formula & system & theory & remark & base-10 logarithm of the reverse rate coefficient in s⁻¹ at 250 °C & Ea for desorption of the gaseous product (Arrhenius, 250 °C) [eV] & log10 of the desorption rate constant of the gaseous product in s⁻¹ at 250 °C \\
\hline
TiN(111), with a full layer of O in the places of the next N, and H on one O in three, carrying the product of O-H* + Ru(dmbd)(CO)3 → O-Ru(CO)3(dmbd·H)* & reaction Ru(CO)3(dmbd·H)* + H2 → Ru(CO)2(dmbd·H)(H2)* + CO, A = 0.93 nm², P = 10 Pa & transition-state theory on rev-vdW-DF2//r2SCAN+rVV10 & not checked against measurements; a structure isn't fully relaxed & 11.3 & 0.21 & 12.4 \\